DFT results

* B2 CoTi in Pm-3m: LDA (remark: doubtful) average volume per atom 12.2 Å3/atom
* SnSe, 2D sheet, +1.5% in-plane biaxial strain: PBEsol electron affinity χ 3.57 eV
* InAgO in Cmme, at 9 GPa: WC electronic density of states near the Fermi level (within about 0.4 eV) 0.156 states/eV per atom
* Ta5NbV2C8 in P2/m: PET-MAD-S 1.6 (machine-learned potential) average volume per atom 10.6 Å3/atom
* ordered Hf$_{0.25}$Ti$_{0.75}$C in C2/m: r2SCAN lattice parameter along the a axis 10.35 Å, lattice parameter b 3.126 Å, c-axis lattice parameter 5.412 Å, ρ 7.129 g/cm³, mean NN distance 2.174 Å, lattice angle β of the conventional cell 100.0 deg
* Ta3NbC2 in Cm: PBEsol electronic density of states near the Fermi level (within about 0.4 eV) 0.331 states/eV per atom, ΔE relative to the P2/m configuration -0.107 meV/atom
* CaCu5 in P6/mmm, +1.5% biaxial strain in the (0001) plane: PET-OMAD-S (machine-learned potential) average volume per atom 14.8 Å3/atom
* In2GaAsSb2 in P3m1, -1% uniaxial strain along [1-100]: optB88-vdW average volume per atom 32.4 Å3/atom
* BeZnSnGeP4 in I-4, +1.5% shear strain between [001] and [110]: SevenNet-0+D3(BJ) (machine-learned potential) elastic strain energy 0.455 meV/atom, shear stress 0.508 GPa
* Ni2Ge in P63/mmc: LDA heat of formation -0.29 eV atom⁻¹; vs experiment: Ni2Ge (Pnma): formation enthalpy = -26.3 kcal/mol (298 K)
* Mg3F2Br4 in I4/mmm: HSE06@PBE calculated lowest direct band-gap energy E$_{dir}$ 4.533 eV
* spinel ZnAl$_2$Se$_4$: PBE heat of formation -0.80 eV atom⁻¹
* MoTiCr2N4 in P2/m: PBEsol average volume per atom 9.0 Å3/atom
* YbC$_6$ in P6$_3$/mmc, -0.75% (0001) biaxial strain: PET-OMat-S (machine-learned potential) average volume per atom 9.9 Å3/atom
* ordered ZnIn$_{0.5}$Al$_{1.5}$O$_4$ in R$\bar{3}$m: WC conduction-band effective mass 0.29 m₀
* Pb2Ge2Se3Te3 in Cm, -1.5% biaxial strain in the (001) plane: LDA calculated bandgap 0.00 eV
* CaC$_6$ in Pm$\bar{3}$m: PBEsol heat of formation 1.91 eV atom⁻¹
* LaBiTi2O6 in P4/mmm, on the lattice of LaBiAl2O6: PBE mean NN distance 2.050 Å, average distance from the Ti site to its 6 nearest neighbors 1.903 Å
* AuMnSb in P4/nmm: vdW-DF2 magnetic moment per atom 1.14 μB/atom
* Li$_2$BiVO$_6$ in R3: PET-MAD-S 1.6+D3(BJ) (machine-learned potential) (remark: without LO-TO splitting) highest optical phonon frequency at Γ 780 cm⁻¹
* SnPbSi$_4$Ge$_6$ in C222: PBE average volume per atom 24.9 Å3/atom
* SnZnO$_2$ in P4mm: r2SCAN+D3(BJ) heat of formation -1.26 eV atom⁻¹
* Li$_2$MnSiO$_4$ in Fmm2, +1% (100) biaxial strain: PBEsol largest atomic spin magnetic moment 4.339 Bohr magnetons, elastic strain energy 0.910 meV/atom, mean in-plane normal stress in the tension-positive convention 1.757 GPa
* Bi$_2$O$_2$Se in I4/mmm, ε_[001] = +4.5%, uniaxial: HSE06@PBE calculated lowest direct band-gap energy E$_{dir}$ 2.331 eV